DFT (r2SCAN) gives interstitial F in wurtzite GaN [P63mc] (charge -1, C3v symmetry, atom: the defect's F, with 3 Ga and 6 N as neighbours) (remark: further local modes may be missing) an Einstein wavenumber ν̃_E in the stiffest direction with the remaining atoms held fixed of 484 cm^-1, a middle principal Einstein frequency of the atom with the rest of the lattice held fixed of 482 cm^-1 and an Einstein-oscillator wavenumber ν̃_E for one atom vibrating along its axis of smallest force constant in an otherwise rigid lattice of 416 cm^-1.
PBE0-D3(BJ)//ωB97X-D3(BJ) predicts that the product adduct in the gas-phase ligand-exchange reaction of MoF6 with AlCl3 to give MoClF5 and AlCl2F (singlet) (remark: not checked against measurements) has a relative enthalpy ΔH at 298 K (isolated reactants taken as zero) of -59.7 kJ/mol.
r2SCAN+rVV10 predicts that initially bare amorphous InGaZnO4, after replacing 3.4 O per nm² by 2 Cl each (1.16 nm² cell) (remark: a rebuilt layer, which a real surface needn't reach; one patch of a glass that a learned potential made) has a Q_Bader (mean) of added Cl bound to 1 Ga of -0.59 e and a mean bonded Cl-Ga interatomic distance, added Cl attached to 1 Ga of 2.142 angstrom.
transition-state theory on r2SCAN+rVV10 predicts that bis(ethylcyclopentadienyl)ruthenium adsorbed on a full inhibitor layer of (3-aminopropyl)triethoxysilane (bound by APTES + H* → SiC7H18NO2* + C2H6O; 1.4 per nm²), less one molecule per cell, on a-SiO2 with a surface OH coverage of 4.1 per nm² (1.45 nm² cell, gas at 10 Pa) (remark: not checked against measurements; one patch of a glass that a learned potential made; the slab has a lower form; with estimated vibrations) has a log10 of the equilibrium fractional coverage of the molecular (non-dissociated) precursor state at 250 °C, ignoring its reactions of -3.6.